an Al<sub>3</sub>Ge<sub>2</sub>NiY<sub>3</sub>(10-10) slab [P-62m, #189] (thickness t = 11.9 Å) was studied in HSE12s, where its theoretical band-gap energy equals 0.00 eV.
A (001) film of Hf2Pd2Au (about 10 Å thick (on the ordered crystal's own axes), with Ag for the outermost Au) was studied in DFT-r2SCAN, where its theoretical band-gap energy equals 0.00 eV.